compound  case  functional  remark  nuclear quadrupole interaction constant C_Q(¹¹⁵In) [MHz]
a-InGaZnO4 at a low density of 5.53 g/cm³  In atom (bonded to 5 O and 1 H; to 6 O without the defect; 2.00 Å from the defect) at interstitial H (charge -1; as H on metal; nearest metals In at 2.0 Å, In at 2.0 Å, Zn at 2.4 Å, Zn at 2.9 Å and In at 3.1 Å)  HSE06 on r²SCAN geometries  such values missed their lab check, which had only other elements; a learned potential made the glass; usually not the lowest form at this charge  -214